At the r²SCAN level, the Σ5 (310)[001] symmetric tilt grain boundary in fluorite CoSi₂ with Ta at the Si site (1.12 solute atoms/nm²) (remark: a lower structure may exist) shows a minimum Ta–Co separation of 2.53 Å, a minimum Ta–Si separation of 2.54 Å, a Ta solute Bader net charge of 1.24 e and an additional expansion perpendicular to the boundary plane vs. the clean boundary of -0.02 Å.